compound	system	functional	density of states within about 0.4 eV of the Fermi energy [states/eV per atom]
orthorhombic osmium diboride	neutral hydrogen interstitial defect, 24-atom host supercell	DFT (LDA)	0.234